Sn substituting for Al at the Σ3 (112)[1-10] symmetric tilt grain boundary in CsCl-type IrAl (substituting on the most compressed Al site, one solute atom per 0.88 nm²) was studied in DFT-r2SCAN (remark: not checked against measurements), where its segregation energy relative to a substitutional site in bulk IrAl (negative = favorable segregation) equals -0.41 eV.